rhombohedral S [R-3], at 1 GPa by r2SCAN+D3(BJ) -> theoretical band gap 2.11 eV [measured: S (orthorhombic, Fddd) at ambient pressure: band gap = 2.6 eV]
H4PdO2I2 [Pmna, orthorhombic], under 2.5 GPa pressure by DFT-HSE06 -> theoretical band gap 1.53 eV
W2Si3C5 [Imm2], +3% uniaxial strain along [010] by DFT-r2SCAN (remark: doubtful: the cells may differ in a second way, such as a distortion that only some of them made, so their differences needn't come from the stated change) -> mean transverse strain -1.998 %
Fe2Pd3Ni3 [Pmmm, orthorhombic] by DFT-r2SCAN -> longitudinal speed of sound in a polycrystal 5.531 km/s, transverse speed of sound in a polycrystal 2.880 km/s, elastic Debye temperature 411.3 K
WIr2Co [Ama2, orthorhombic] by rVV10+SOC (remark: doubtful: it includes the strain energy of another functional's geometry) -> energy relative to the Amm2 structure 7.63 meV/atom
Ge5Si2 [R3m, rhombohedral] by DFT-r2SCAN -> volume 21.9 Å³ per atom
SbAsTe3 [C2/m, monoclinic] by DFT (LDA) -> theoretical smallest direct gap 0.299 eV
ordered Mo0.5W0.5S1.75Te0.25 [P3m1, trigonal], +0.8% uniaxial deformation along [11-20] by r2SCAN+D3(BJ) -> mean electron effective mass 0.42 electron masses
FeIrO4 [I41md, tetragonal] by vdW-DF -> net magnetic moment 0.00 μB per atom
Cd6S5Te [R3, rhombohedral] by PET-OMat-S+D3(BJ) (machine-learned potential) -> volume 26.6 Å³ per atom
ordered Mo0.5W0.5SiC2 [P3m1, trigonal] by DFT-PBEsol -> density of states within about 0.2 eV of the Fermi level 0.440 states/eV per atom
Ba3La6CoRu2 [P-31m, trigonal] by DFT-PBEsol (remark: without LO-TO splitting) -> highest zone-center phonon frequency 138 cm⁻¹